{"formula": "freestanding (011)-oriented HfO2 thin film 8 cation layers thick, cut from the ferroelectric orthorhombic Pca2_1 phase", "case": "polar axis c, with 3 HCl taken up on each face per 37 Å² cell", "xc": "r2SCAN on r2SCAN+rVV10 geometries", "remark": "not checked against measurements", "energy of the crystal that it was cut from relative to the bulk monoclinic (P21/c) phase [meV per cation]": 61.7}
{"formula": "clean Cu(111)", "case": "reaction Ru(EtCp)2 → C14H17Ru* + H* (by C-H scission; Ru(EtCp)2 = bis(ethylcyclopentadienyl)ruthenium) at a full inhibitor layer of acetic acid (bound by AcOH → C2H3O2* + ½ H2; 6.7 per nm²), less one molecule per cell,, 1.48 nm² cell", "xc": "optB88-vdW//r2SCAN+rVV10", "remark": "not checked against measurements; the inhibitors move aside, over an unknown barrier", "reaction energy (from the separated reactants to the adsorbed products) [eV]": 0.72}
{"formula": "B2 LaIn", "case": "r2SCAN structure", "xc": "r2SCAN + Boltzmann transport with a constant relaxation time", "remark": "this method missed its lab check on Hall coefficients for a constant mean free path; the lattice has imaginary phonons at 295 K in one or more functionals; the mean Hall coefficient's sign depends on the scattering that is assumed", "ordinary weak-field Hall coefficient at 295 K (negative if electron-like) [×10⁻¹⁰ m³/C]": -11.6}
{"formula": "gaseous Al(iBu)Cl2", "case": "name: dichloro(isobutyl)aluminium", "xc": "binary-encounter-Bethe (BEB) theory on Hartree-Fock orbitals with an ωB97M-V threshold", "remark": "not checked against measurements", "peak total electron-impact ionization cross section [Å²]": 19.0, "electron energy at the peak of the ionization cross section [eV]": 72}
{"formula": "amorphous In-Ga-Zn oxide (In:Ga:Zn = 4:2:3)", "case": "Zn atom (bonded to 4 O; 3.69 Å from the defect) at an O vacancy holding one H (charge +1; as H on metal; the missing O was bonded to 1 In, 1 Ga and 2 Zn; nearest metals Zn at 1.8 Å, Zn at 2.1 Å, In at 2.5 Å, Ga at 2.9 Å and Zn at 3.4 Å)", "xc": "DFT (r2SCAN)", "remark": "not checked against measurements; a learned potential made the glass; without the cell's charged background, about 0.2 eV higher per unit of positive charge; with the core hole its sign may differ", "initial-state Zn 1s binding-energy shift (relative to its element's mean in the defect-free film) [eV]": 0.23, "initial-state Zn 1s binding-energy shift (relative to the same atom without the defect) [eV]": 0.10}
{"formula": "hafnium(IV) silicate", "sg": "I41/amd", "case": "Si vacancy, net spin 1 μB at charge -3 and 0 μB at charge -4, in a metastable form at charge -3", "xc": "DD-r2SCAN", "remark": "one charge is never the lowest (negative U); an unsure charge correction; the carrier changes its orbital on the way; from an extrapolated curve; such barriers missed their lab check, and real ones can be far lower", "classical capture barrier from the configuration-coordinate curves (hole capture at charge -4) [eV]": 0.88}
{"formula": "amorphous oxide with a metal composition of In:Ga:Zn = 2:1:1", "case": "In atom (bonded to 6 O; 3.76 Å from the defect) at an O vacancy holding one H (charge +1; as H on metal; the missing O was bonded to 1 In, 1 Ga and 1 Zn; nearest metals Zn at 1.7 Å, In at 2.1 Å, Ga at 2.5 Å, Ga at 3.0 Å and Zn at 3.6 Å)", "xc": "LAK on r2SCAN geometries", "remark": "such values missed their lab check, which had only other elements; a learned potential made the glass; includes a lasting rearrangement of the glass", "quadrupole coupling C_Q of ¹¹⁵In [MHz]": -204}
{"formula": "clean W(110)", "case": "reaction Hf(MeCp)2Me(OMe) → Hf(MeCp)2(OMe)* + Me* (Hf(MeCp)2Me(OMe) = methoxo(methyl)bis(methylcyclopentadienyl)hafnium) at a full inhibitor layer of trimethoxy(propyl)silane (bound by Si(nPr)(OMe)3 → SiC5H13O2* + CH2O* + ½ H2; 2.0 per nm²), less one molecule per cell,, 1.48 nm² cell", "xc": "r2SCAN+rVV10", "remark": "not checked against measurements; from a constrained structure, not a true saddle; the reference layer relaxed to a lower form", "transition-state energy (relative to the separated reactants) [eV]": -1.48, "activation barrier (from the adsorbed state) [eV]": 0.46, "shift of the transition-state energy by the inhibitor (inhibited less uninhibited surface, each at its best site) [eV]": 1.61}
{"formula": "Cu2O(100) with 5.6 bridging OH per nm² (a model of copper's native oxide), carrying the product of Mo(CO)6 → Mo(CO)5* + CO", "case": "reaction Mo(CO)5* + H2 → Mo(CO)4(H2)* + CO, 1.43 nm² cell, gas at 10 Pa", "xc": "transition-state theory on rev-vdW-DF2//r2SCAN+rVV10", "remark": "not checked against measurements; a lower path may exist; the ligand could probably leave far faster unaided", "log10 of the rate constant of the reaction from the adsorbed state in s⁻¹ (250 °C)": 1.2}
{"formula": "germanium", "case": "substitutional Co atom, net spin 1 μB at charge 0 and 2 μB at charge -1", "xc": "hybrid DFT (HSE06)", "remark": "may be a broken-symmetry spin state; depends on the cell's size; such values missed their lab check", "relaxation energy (charge 0, from the geometry of charge -1) [eV]": 0.03, "Huang Rhys factor (charge 0, from the geometry of charge -1)": 3.1, "effective phonon energy (charge 0, along the 0/-1 configuration coordinate) [meV]": 8, "relaxation energy (charge -1, from the geometry of charge 0) [eV]": 0.03, "Huang Rhys factor (charge -1, from the geometry of charge 0)": 3.4, "effective phonon energy (charge -1, along the 0/-1 configuration coordinate) [meV]": 10}
{"formula": "the fourth transition state in the aqueous cleavage of the Si-O bond of Si(OH)F2-OSiH3 (a cluster model of SiO2) by HF2⁻", "case": "4 further explicit waters, etchant at 1 mol/L, associative path; at this point: Si-O breaks", "xc": "B3LYP-D4/C-PCM", "Si-O distance (bond to the leaving group) [Å]": 2.798, "magnitude of the imaginary frequency [cm-1]": 66}
{"formula": "CHNH2 adsorbed on the Si-terminated HfSi(210) surface (b < c < a)", "xc": "r2SCAN+rVV10//rev-vdW-DF2", "remark": "the same calculation in rev-vdW-DF2 missed its lab check", "formation energy (against CH4(g), NH3(g) and H2(g)) [eV]": 0.62}
{"formula": "Pt2Al3", "sg": "P-3m1", "case": "Al antisite on the Pt site", "xc": "RPBE + defect scattering theory", "remark": "not checked against measurements", "residual resistivity in the dilute limit (averaged over directions) [μΩ cm per at.%]": 8.84}
{"formula": "a-Ga-Zn-O (cation ratio Ga:Zn = 1:2)", "case": "Zn atom (bonded to 3 O; to 4 O without the defect; 1.63 Å from the defect) at an O vacancy holding one H (charge -1; as H on metal; the missing O was bonded to 4 Zn; nearest metals Zn at 1.6 Å, Zn at 1.8 Å, Zn at 1.9 Å, Zn at 2.1 Å and Zn at 2.9 Å)", "xc": "HSE06 on r2SCAN geometries", "remark": "such values missed their lab check; a learned potential made the glass; it may ionize in a larger cell; metals trap two of the electrons, and in HSE06 such forms are almost never as stable as charge +1", "quadrupole coupling C_Q of ⁶⁷Zn [MHz]": -14.3}
{"formula": "clean Cu(111) compared with amorphous SiO2 with an OH density of 4.1 nm⁻²", "case": "initial uptake of Hf(NO3)4 after the inhibitor bis(dimethylamino)dimethylsilane (100 Pa; a layer with a one-molecule gap in each cell wherever it stays), precursor at 10 Pa", "xc": "transition-state theory on r2SCAN+rVV10 (no better than guessing on published processes)", "remark": "this method missed its lab check on sticking probabilities; first steps on ideal surfaces, not a film's selectivity; one patch of a glass that a learned potential made; the slab has a lower form; this approach missed its lab check on selectivity; uptake on Cu(111) may be too high; uptake on SiO2 may be too high", "log10 of the uptake rate on Cu(111) over that on SiO2 (150 °C)": 2.0, "log10 of the uptake rate on Cu(111) over that on SiO2 (250 °C)": 2.0, "log10 of the uptake rate on Cu(111) over that on SiO2 (350 °C)": 2.3}
{"formula": "(010)-oriented monoclinic ZrO2 between two (001)-oriented TiN electrodes with O added at an areal density of 5.5 nm⁻²", "case": "added O atom (bonded to 5 Ti at 2.05 to 2.24 Å; 2.4 Å into the electrode from the electrode's outer plane) at interstitial O (2.4 Å into the electrode from the electrode's outer plane) in a stack", "xc": "PBEsol ΔSCF on r2SCAN geometries", "remark": "atoms' shifts narrowly missed their lab check; one small model of the interface; includes a wider rearrangement of the stack; atoms move off their sites; the shift's zero is unsure by a few tenths of an eV; includes this model's interface dipole", "core-level O 1s binding-energy shift (relative to the mean line 3 to 5.5 Å from the metal in the monoclinic ZrO2(010) without the defect) [eV]": 0.20, "initial-state part of the O 1s shift (relative to the mean line 3 to 5.5 Å from the metal in the monoclinic ZrO2(010) without the defect) [eV]": 0.98, "final-state (screening) part of the O 1s shift (relative to the mean line 3 to 5.5 Å from the metal in the monoclinic ZrO2(010) without the defect) [eV]": -0.78}
{"formula": "elementary step *SiH3N(C(CH3)(NCH(CH3)2))(CH(CH3)2) → *SiH2N(C(CH3)(NCH(CH3)2))(CH(CH3)2) + *H on the Co/Si termination of CoSi(100)", "xc": "harmonic transition-state theory on r2SCAN+rVV10//rev-vdW-DF2", "remark": "the same calculation in rev-vdW-DF2 missed its lab check on barriers; it probably has a faster way to split; the slab's lower magnetic state isn't used", "log10 of the forward rate constant in s⁻¹ (200 °C)": 7.7, "log10 of the forward rate constant in s⁻¹ (300 °C)": 8.7, "log10 of the forward rate constant in s⁻¹ (400 °C)": 9.4, "log10 of the backward rate constant in s⁻¹ (300 °C, per site at unit coverages)": 7.2, "log10 of the reaction probability per collision from the gas (300 °C)": 0.0}
{"formula": "zinc-blende GaAs", "sg": "F-43m", "case": "O on As's site, charge +1, no free-carrier scattering, 1e20 defects/cm³", "xc": "r2SCAN + T-matrix and Boltzmann transport", "remark": "this method missed its lab check on dopants that give free carriers; the defect's scattering is probably a little low", "reduction of the lattice thermal conductivity at 300 K [%]": 50, "added thermal resistivity at 300 K [m K/kW]": 23}
{"formula": "the gas-phase reaction Zr(OMe)3(OtBu) → Zr(OH)(OMe)3 + Me2C=CH2", "xc": "transition-state theory on r2SCAN-D4//PBE0-D3(BJ)", "remark": "not checked against measurements", "log10 of the high-pressure rate constant in s⁻¹ (200 °C)": -12.0, "log10 of the high-pressure rate constant in s⁻¹ (300 °C)": -7.5, "log10 of the high-pressure rate constant in s⁻¹ (400 °C)": -4.4}
{"formula": "the aqueous reaction CH3COOH + Si(OH)3(OSiH3) → Si(OH)3(OC(O)(CH3)) + SiH3(OH)", "case": "undissociated molecules at 1 mol/L in pure water, no explicit solvent", "xc": "DLPNO-CCSD(T)/CBS//B3LYP-D4 plus ωB97M-V/SMD solvation", "remark": "checked against only a few measurements", "Gibbs energy of reaction at 25 °C [kJ/mol]": 29.7}
{"formula": "gas-phase dissociative ionization e⁻ + BF3(NCMe) → BF2(NCMe) + F⁺ + 2 e⁻", "case": "NCMe: acetonitrile", "xc": "B2GP-PLYP-D3(BJ)//ωB97X-D3(BJ)", "remark": "not checked against measurements", "thermochemical threshold energy at 0 K [eV]": 23.27}
{"formula": "sinoite (disilicon dinitride oxide)", "case": "Si vacancy, net spin 0 μB at charge 0 and 1 μB at charge -1, in a metastable form at charge -1", "xc": "DD-r2SCAN + one-dimensional multiphonon theory with HSE06 coupling", "remark": "one charge is never the lowest (negative U); other routes probably dominate; such values missed their lab check badly, and real capture can be far faster", "direct multiphonon capture cross-section at 300 K (hole capture at charge -1) [cm²]": 6.2e-23}
{"formula": "a-In-Zn-O (cation ratio In:Zn = 1:2)", "case": "O atom (bonded to 3 In and 1 Zn; 2.71 Å from the defect) at an O vacancy holding one H (charge +1; as H on metal; the missing O was bonded to 4 In; nearest metals In at 1.9 Å, In at 2.2 Å, In at 2.5 Å, Zn at 2.9 Å and In at 2.9 Å)", "xc": "DFT (r2SCAN)", "remark": "not checked against measurements; a learned potential made the glass; without the cell's charged background, about 0.2 eV higher per unit of positive charge; with the core hole its sign may differ", "initial-state O 1s binding-energy shift (relative to its element's mean in the defect-free film) [eV]": 0.14, "initial-state O 1s binding-energy shift (relative to the same atom without the defect) [eV]": -0.06}
{"formula": "atomic H adsorbed on Ru(0001), with a full layer of H in fcc hollows", "case": "coverage 0.99 per nm²", "xc": "vdW-DF2", "shortest bond from adsorbate H to surface Ru [Å]": 1.62}